PET-OMat-S (machine-learned potential) gives the (110) face of La4CSe3 (space group P2/c) (10.7 Å thick layer) a surface energy of 0.67 J/m2. HSE06 hybrid DFT predicts that a P-on-S substitution (next to 4 Sn and 2 Sr) in SrSnS2 (space group Pmc2_1) (1-in-16 replacement) has a calculated widest gap near the Fermi level of 0.247 eV and a calculated gap between filled and empty levels of 0.000 eV.